Computed values

[SevenNet-0 (machine-learned potential)] Y2Ni2Te [P-6m2]: shear modulus (VRH average) = 25.48 GPa, Young's modulus (Voigt–Reuss–Hill average) = 67.71 GPa, c11 = 93.07 GPa, c12 = 56.74 GPa, c13 = 44.80 GPa, c33 = 114.8 GPa